1. La2NiTiO6 in R-3: DFT-r2SCAN (remark: not the ground state) lattice parameter a 5.585 Å, unit-cell edge length c 13.36 Å
2. BeCdGe2As4 in I-4, Al_Cd defect, 1 of 5 replaced: MACE-MPA-0 (machine-learned potential) substitution energy E_sub -0.55 eV
3. Cd2Zn3Se5 in I-4m2, Au_Zn defect (site 1 of 2), 1 of 9 replaced: DFT-r2SCAN substitution energy E_sub 2.55 eV
4. LaAg9Zn3 in P-1, Cd_Ag defect (10-fold site), 1 of 18 replaced: DFT-r2SCAN substitution energy E_sub -0.04 eV
5. TiSiO4 in F-43m, vanadium on the Si site, 1 of 4 replaced: WC theoretical largest eigenvalue gap in the neighborhood of the Fermi level 2.788 eV, theoretical energy gap between occupied and unoccupied states 0.000 eV
6. NaCl-type PuSb (001) surface, 12.3 Å thin film: WC (remark: doubtful: it includes the strain energy of another functional's geometry) surface energy γ 0.73 J m-2
7. TaMo6 (10-11) surface in R-3m, 7.6 Å thin film: DFT (LDA) workfunction 3.87 eV
8. SiO2 in C2/m, Pd substituting for Si (site 1 of 2), 1 in 12: DFT-PBEsol (remark: doubtful: it relaxed to a cell whose proportions differ from the given one's by over 8%) substitution energy E_sub 11.19 eV